Within r2SCAN ΔSCF on r2SCAN+rVV10 geometries, an F atom (bonded to C, and to Hf of the surface) of intact adsorbed hexafluoroacetylacetone (enol) on clean m-HfO2(001) (0.95 nm⁻² coverage) (remark: its lab check passed, but had no case like this; the surface is metastable, as it has a lower form; at best metastable, as a reacted form is lower; a bond of the surface opens) is found to have a binding energy E_b of the fluorine 1s level with respect to the vacuum level of the surface without adsorbates (calibrated to one measured line) of 693.93 eV.
An F atom (in F5W; bonded to W; F-W 1.83 Å; one of 3 alike) of the adsorbed product of the step WF6 → WF5* + F* on bare wurtzite ZnO(10-10) (coverage 0.75 per nm²) was studied in r2SCAN ΔSCF on r2SCAN+rVV10 geometries (remark: its lab check passed, but had no case like this; the product may have lower forms; less sure, as electrons probably drifted into a level that the hole pulls down), where its binding energy E_b of the fluorine 1s level with respect to the vacuum level of the surface without adsorbates (calibrated to one measured line) equals 690.99 eV.